{"formula": "Si(100)-(2×1), with one H on each dimer atom", "case": "band of the symmetric C-H stretch of CH3 bonded to C (one mode per cell) at the reacting site after the step Si-H* + Si(nPr)Cl3 → Si-Si(nPr)Cl2* + HCl, 1.2 nm² cell", "xc": "rev-vdW-DF2", "remark": "not checked against measurements; the product may have lower forms", "IIR per cell (E ⊥ surface) [km/mol]": 6.2}
{"formula": "Q³ α-cristobalite SiO2(101) surface (4.9 SiOH nm⁻²)", "case": "band of the Si-O stretch of O bonded to Hf and Si (mixed with the Hf-O stretch of O bonded to Hf and Si; one mode per cell) at the reacting site before the step Hf-O-H* + HfCl4 → Hf-O-HfCl3* + HCl (earlier: HfCl4 binds at O-H and loses Cl as HCl, then H2O replaces the grafted group's Cl with OH, releasing HCl (three times)), cell area 1.6 nm²", "xc": "r2SCAN+rVV10", "remark": "not checked against measurements", "IIR per cell (E ⊥ surface) [km/mol]": 440}
{"formula": "H-covered 3C-SiC(001)-2×1", "case": "band of the Si-H stretch of SiH bonded to two C and Si (one mode per cell) at the reacting site after the step CH3(g) + H* → CH4(g) (at a surface Si atom), 1.5 nm² cell", "xc": "r2SCAN+rVV10", "remark": "not checked against measurements; the product may have lower forms", "IIR per cell (E ⊥ surface) [km/mol]": 15}
{"formula": "(0001) face of beta-Si3N4 carrying 6.0 NH2 sites and 6.0 NH sites per nm²", "case": "band of the bend of NH bonded to two Si (one mode per cell) at the reacting site before the step N-H* + SiH3(NiPr2) → N-SiH3* + HNiPr2, cell area 1.5 nm²", "xc": "GGA-PBEsol", "remark": "not checked against measurements", "IIR per cell (E ⊥ surface) [km/mol]": 9.4}
{"formula": "aminated monoclinic HfO2(001), with 3.8 bridging NH2 and 3.8 bridging OH per nm²", "case": "band of the bend of OH bonded to two Hf (the lower in wavenumber of 2 such; 4 modes per cell), cell area 1.1 nm²", "xc": "r2SCAN+rVV10", "remark": "not checked against measurements", "IIR per cell (E ⊥ surface) [km/mol]": 64}